{"formula": "clean (-111) face of ZrO2 in the monoclinic phase", "case": "surface Zr atom (bonded to H and 6 O; 0.8 Å below the adsorbate-free surface's top heavy atom) beside reacted SiH4 (split into SiH3 (on O) and H (on Zr)), 0.75 nm⁻² coverage", "xc": "r2SCAN+rVV10", "remark": "other products may be lower", "Zr-H bond distance [Å]": 1.89, "smallest bond length d(Zr–O) [Å]": 2.09, "length of the longest zirconium–oxygen bond [Å]": 2.35}